r2SCAN+rVV10 run on CH3/anatase TiO2(101) adsorption system with a bare substrate, coverage 0.86 per nm², intact (remark: a self-trapped state could be lower; the gap nearly closes, so it's sensitive to the cell and method) finished: shortest adsorbate–surface C–O distance = 1.42 Å, largest change in C-H bond length on adsorption = 0.015 Å